Simulation summary

* cubic boron arsenide, Cl at an interstitial site (Clᵢ), charge state +1: DFT (PBEsol) (remark: from a small supercell, whose images affect the defect strongly) distance from Cl to B (the nearest B) 1.76 Å, distance from Cl to As (the nearest As) 2.11 Å, distance from Cl to B (the 2nd nearest B) 2.45 Å, distance from Cl to As (the 2nd nearest As) 2.49 Å